Calculated properties

According to DFT (PBEsol), Ni in an interstitial position in 4H-SiC in P6_3mc (4H, q = +1, 1 unpaired spin(s)) (remark: rough, as its electronic state depends on the k-points; sensitive to a small gap between the defect's levels) has a Ni–C stretching force constant for the nearest C atom of 12.1 eV/Å², a bond-stretching force constant between nickel and its 2nd closest carbon atom of 9.2 eV/Å², a Ni–C bond-stretching force constant k (3rd closest C atom) of 8.0 eV/Å², a Ni–C stretching force constant for the 4th nearest C atom of 6.8 eV/Å², a Ni–Si stretching force constant for the nearest Si atom of 6.4 eV/Å² and a bond-stretching force constant between nickel and its 2nd closest silicon atom of 6.1 eV/Å².